Ca2LaFe3O8 in Pmc21 by r2SCAN+U → energy above the hull (EAH) 0.0 meV/atom, density ρ 4.94 g cm⁻³
MgTiZnIn in Pmmm by r²SCAN → resistivity–mean free path product along the worst axis 39.8 ×10⁻¹⁶ Ω m²
NbRu4Sn3 in I4/mmm by r²SCAN → Weiss temperature θ_W 78 K
Ru2SnGe in P4/mmm by r²SCAN → 4s-projected electron count per Ge site in the occupied bands 1.3, Ge 4s-band center vs. E_F (occupied states) -9.88 eV, 4p-projected electron count per Ge site in the occupied bands 2.5, Ge 4p-band center vs. E_F (occupied states) -4.83 eV
Sr2PuNbO6 in C2/m by r²SCAN → site-resolved magnetic moment (Pu) 4.25 μ_B, site-resolved magnetic moment (Nb) 0.07 μ_B
V2Co2GaSb in I-42d by r²SCAN → bulk modulus divided by modulus of rigidity 2.14, v_l 6.03 km s⁻¹, speed of sound (transverse waves) 3.24 km s⁻¹, Debye velocity 3.61 km s⁻¹, Debye temperature (Θ_D) 438 K, glass limit of κ_lat 1.2 W/(m K)
TaCo2Rh in P4/mmm by r²SCAN → Ta 5d contribution to N(E_F) in states per eV per Ta atom 0.17, Co 3d contribution to N(E_F) in states per eV per Co atom 1.01, Rh 4d contribution to N(E_F) in states per eV per Rh atom 0.28
RbIn2NpBr6 in R3 by r2SCAN+rVV10 → magnetization M 0.40 Bohr magnetons per atom
Y3PtAu2 in P4/mmm by r²SCAN → density of states at the Fermi energy including spin-orbit interaction 0.56 per eV per atom
Ag2HgSnTe2S2 in C2 by r2SCAN+rVV10 → n-type DOS effective mass 0.077 m₀, N_c at 300 K 5.3e+17 cm⁻³, energy of the next conduction band above the lowest one 1.94 eV, hole effective mass m_p* 0.73 m₀, hole DOS mass m_dh 1.4 m₀, 300 K effective density of valence-band states N_V 4e+19 cm⁻³
Co2P3O10 in P21/m by r2SCAN+U → d_NN(P–O) 1.48 angstrom, d_NN(Co–O) 1.96 angstrom
AgPu2O8 in C2/m by r²SCAN → effective electron mass in the b direction 0.79 m₀, effective mass of electrons at an angle of 6° to the crystallographic a axis 1.1 m₀, effective mass of electrons at an angle of 6° to the normal of the ab plane 6.5 m₀